Computed values

Calculations on a 2D sheet of InSbS3 (on the lattice of BiSbS3) with GGA-PBEsol yield a CBM depth below vacuum of 4.69 eV.
Calculations on MnSbTe3 (No. 12) with r²SCAN+rVV10 yield a maximum atom-resolved spin moment of 3.460 μB.
Calculations on ScPd3 (Pm-3m) (on the lattice of LaPd3) with GGA-PBE yield a mean Fermi speed of 3.756 10⁵ m/s, a polarization-averaged intraband plasma energy of 4.241 eV and a direction-averaged resistivity scaling figure of merit (ρ0λ) of 14.43 10⁻¹⁶ Ω m².
Calculations on rock salt tin arsenide with GGA-PBEsol yield a density of states within about 0.2 eV of the Fermi energy of 0.311 states/eV per atom, a mean Fermi speed of 15.12 10⁵ m/s, a polarization-averaged intraband plasma energy of 8.912 eV and a direction-averaged resistivity scaling figure of merit (ρ0λ) of 9.255 10⁻¹⁶ Ω m².
Calculations on MoTaGeSi3 (No. 38) (+0.75% biaxial strain in the (001) plane) with GGA-PBEsol yield a density of states within about 0.2 eV of the Fermi energy of 0.267 states/eV per atom, an E_strain of 2.057 meV atom⁻¹ and a mean in-plane stress (negative in compression) of 3.115 GPa.
Calculations on a 2D sheet of ordered W0.5Mo0.5Te2 (+0.5% biaxial strain in its plane) with optB86b-vdW yield an E_strain of 0.567 meV atom⁻¹ and a mean in-plane 2D stress (positive = tensile) of 0.535 N/m.
Calculations on Sb4SeTe5 (P1) with r²SCAN+rVV10 yield a calculated minimum direct energy gap of 0.246 eV.
Calculations on NbTaCSi (No. 160) with DFT-LDA yield an atomic volume of 13.6 Å³/atom.
Calculations on AlN (aluminum nitride) (-4.5% uniaxial strain along [11-20]) with GGA-PBE yield a lowest zone-center optical phonon frequency (negative if imaginary) of 222.3 cm-1 and a direction-averaged optical dielectric constant of 4.527. As measured, unstrained AlN (P63mc) has an electronic permittivity of 4.6.
Calculations on Ga3SbAs2 (I-4m2) with DFT-LDA yield a C44 of 49.98 GPa, a Hill-averaged Poisson ratio of 0.244, an estimated Vickers hardness (empirical correlation) of 6.058 GPa, a speed of sound (longitudinal, polycrystalline) of 4.625 km s⁻¹, a polycrystalline shear wave velocity of 2.691 km s⁻¹ and an elastic Debye temperature θD of 308.1 K.
With GGA-PBEsol, we obtain for CaCsI2Br (No. 47) (+1% biaxial strain in the (001) plane) a cell parameter a of 4.515 Å, a unit-cell edge length b of 5.603 Å, a unit-cell parameter c of 8.193 Å, a mass per unit volume of 4.059 g/cc, a ⟨dNN⟩ of 3.190 Å and a min. Br–1NN distance of 2.802 Å. As measured, CaCsI2Br (phase not stated) has a density of 3.9 g/cm³ (single crystal, Eu-doped).
Calculations on β-sodium thioantimonate with GGA-PBEsol yield a ΔEf of -0.78 eV/atom.
With GGA-PBE, we obtain for MgLa2O4 (No. 139) a calculated energy band gap of 2.82 eV.
Calculations on ScGa2BN4 (Pm) with PET-MAD-S 1.6 (machine-learned potential) yield an atomic volume of 10.5 Å³/atom.
With GGA-PBEsol, we obtain for PbCuLiN2 (No. 115) (at 8 GPa) an atomic volume of 12.0 Å³/atom.
With PET-OMat-S (machine-learned potential), we obtain for Cu3In5Sn3Sb (Amm2) (+0.8% uniaxial strain along [010]) an atomic volume of 24.8 Å³/atom.